DFT results

Calculations on Ga3Al2B3P8 in P222 with MS2 yield a volume of 17 Å³/atom.
Calculations on Zn substituting for Au (site 2 of 4) in Au4AgCu2Sn5 in P3m1 (1 in 12) with LDA yield a density of states within about 0.4 eV of the Fermi level of 0.391 states/eV per atom.
With TM, we obtain for a neutral As-on-Rh antisite (As(Rh)) in ZrRhAs in P31m, no. 157 (relative to the pure elements, supercell of 27 atoms) (remark: doubtful: it includes the strain energy of another functional's geometry) a formation energy of 2.2 eV.
With r2SCAN, we obtain for a neutral Hf vacancy defect (Vac(Hf)) in half-Heusler HfRuSb (24-atom supercell) a mean outward shift of the defect site's first shell of neighbours of -0.025 Å and a largest shift of a host atom of 0.030 Å.
With LDA, we obtain for Pd substituting for Zn in ZnV2O4 in I41/amd (1 in 4) (remark: not the ground state) a density of states within about 0.4 eV of the Fermi level of 0.716 states/eV per atom, a spin polarisation near the Fermi level of 71.64 %, a net spin moment of the cell of 13.27 μB and a largest spin moment on one atom of 1.624 μB.
With PET-OMat-S (machine-learned potential), we obtain for As incorporated on the Si sublattice (As(Si)) in Mn3Co4Si in I4/mmm, no. 139 (site fraction 1/4) a substitution energy of 1.0 eV.
With PET-OMAD-S (machine-learned potential), we obtain for Mg3Au4Zn in P4/mmm, no. 123 a shear modulus (Hill average) of 30.71 GPa, a Young's modulus (Hill average) of 83.08 GPa, an elastic constant C11 of 111.1 GPa, an elastic constant C12 of 86.39 GPa, an elastic constant C13 of 85.10 GPa and an elastic constant C33 of 110.0 GPa.
Calculations on a neutral Li-on-Ti antisite (Li(Ti)) (6-fold site) in LiFeTi2O6 in R3, no. 146 (40-atom supercell) with AM05 (remark: not the ground state; doubtful: the moment doesn't fit the electron count, so bands are partly filled on this k-mesh) yield a net spin moment of the cell of 16.7 μB and a largest spin moment on one atom of 3.616 μB.
With PBEsol, we obtain for the (11-20) surface plane of RuIrNi2Al4 in R-3m, no. 166 (8.3 Å thick layer) a density of states within about 0.2 eV of the Fermi level of 0.448 states/eV per atom.
Calculations on In incorporated on the Ge sublattice (In(Ge)) in Mn3Ge in P6_3/mmc, no. 194 (doped with 16.7% indium) with HSE06 yield a density of states within about 0.4 eV of the Fermi level of 0.502 states/eV per atom, a spin polarisation near the Fermi level of -54.06 %, a net spin moment of the cell of 75.67 μB and a largest spin moment on one atom of 4.282 μB.
Calculations on LaCo2BP in I4mm, no. 107 with WC yield a density of states within about 0.4 eV of the Fermi level of 0.634 states/eV per atom.
With LDA, we obtain for Mn5Si in P4/mmm, no. 123 (remark: doubtful: it includes the strain energy of another functional's geometry) a formation energy of -0.1 eV/atom.
With PBEsol, we obtain for a neutral In vacancy defect (Vac(In)) (next to 4 In and 1 Te) in In5Bi2Te in Fmm2, no. 42 (32-atom supercell) a density of states within about 0.4 eV of the Fermi level of 0.417 states/eV per atom.
Calculations on URuSi in Pnma, no. 62 with PBEsol (remark: doubtful: the cells may be in different spin or electronic states, so their differences needn't come from the stated change) yield a lattice constant a of 7.385 Å, a lattice constant b of 3.767 Å and a lattice constant c of 6.989 Å.
Calculations on Zn incorporated on the Ga sublattice (Zn(Ga)) in Au9Ga2Bi in P6/mmm, no. 191 (site fraction 1/6) with r2SCAN yield a density of states within about 0.4 eV of the Fermi level of 0.280 states/eV per atom.
Calculations on Ta4FeZn in P4/mcc with HSE06 yield a density of states within about 0.4 eV of the Fermi level of 0.728 states/eV per atom.
Calculations on BeCu2I4 in I-42m, no. 121 with B3LYP yield a calculated widest gap near the Fermi level of 4.059 eV and a calculated gap between filled and empty levels of 4.059 eV.
Calculations on SrCaRuGa in Pm, no. 6 with HSE06 yield a density of states within about 0.4 eV of the Fermi level of 0.557 states/eV per atom and an energy of mixing from Sr2RuGa and Ca2RuGa in the R3m structure of 2.723 meV/atom.
With r2SCAN, we obtain for CdSnWO6 in P4_2nm, no. 102 an electron effective mass of 0.82 m_e.
With HSE06, we obtain for Cu incorporated on the Mg sublattice (Cu(Mg)) in MgLa2SiO6 in R-3, no. 148 (site fraction 1/7) (remark: doubtful: it includes the strain energy of another functional's geometry) a substitution energy of 5.0 eV.
Calculations on MoRuIrO6 in P3m1, no. 156 with SevenNet-l3i5 (machine-learned potential) yield a bulk modulus of 301 GPa.
Calculations on Ta incorporated on the Cu sublattice (Ta(Cu)) in delafossite ScCuO2 in R-3m, no. 166 (site fraction 1/7) with PBEsol yield a net spin moment of the cell of 2 μB and a largest spin moment on one atom of 0.461 μB.
Calculations on a neutral Ta vacancy defect (Vac(Ta)) (site 2 of 2) in Hf3Ta2S3Se7 in P3m1, no. 156 (relative to the pure elements, supercell of 45 atoms) with rVV10 (remark: doubtful) yield a formation energy of 2.9 eV.
Calculations on a neutral Ti vacancy defect (Vac(Ti)) (next to 6 N) in Ti4NbCN4 in I4/mmm, no. 139 (50-atom supercell) with PBEsol yield a density of states within about 0.4 eV of the Fermi level of 0.371 states/eV per atom.
With PBEsol, we obtain for a neutral Y vacancy defect (Vac(Y)) (7-fold site) in Y2MnS4 in Cmc2_1, no. 36 (relative to the pure elements, supercell of 28 atoms) (remark: not the ground state) a formation energy of 5.9 eV.
Calculations on a neutral interstitial H atom (H(i)) in Au4Cu in C2/m, no. 12 (Au-rich environment, 30 atoms per supercell) with HSE06 (remark: doubtful: it includes the strain energy of another functional's geometry) yield a formation energy of 0.9 eV.
With r2SCAN+rVV10, we obtain for the (110) surface plane of TiCoNiZn in F-43m, no. 216 (4.1 Å thick layer) a surface energy of 2.3 J/m2.
With PBEsol, we obtain for Ir substituting for Si (site 2 of 2) in coesite (SiO2) in C2/c (1 in 8) (remark: doubtful) a calculated widest gap near the Fermi level of 1.319 eV. Measurements on undoped SiO2 (amorphous, fused silica) find a band gap of 9.0 eV (298 K).
With r2SCAN+SOC, we obtain for the (11-20) surface of YZrP2 in R-3m (13.3 Å film) (remark: doubtful: it includes the strain energy of another functional's geometry) a surface energy of 1.6 J/m2.
With HSE06, we obtain for the (010) surface plane of HfRhSi in Pnma, no. 62 (7.8 Å thick layer) (remark: doubtful: it includes the strain energy of another functional's geometry) a surface energy of 2.6 J/m2.
Calculations on Lu2Ge2O7 in C2/m with r2SCAN yield a calculated widest gap near the Fermi level of 4.510 eV and a calculated gap between filled and empty levels of 4.510 eV.
Calculations on a (001)-oriented slab of Sr2Sn (approx. thickness 10 Å, Eu instead of the outermost Sr) with HSE06 yield a magnetic moment of 1.2 μB/atom.